formula & functional & remark & activation barrier from the adsorbed reactant [eV] \\
\hline
the reaction WOI3* → WI3* + O* on Si-terminated tetragonal WSi2(112) & rev-vdW-DF2 & this method missed its lab check; the surface itself rearranges; the saddle has no imaginary mode on a rigid slab & 0.24 \\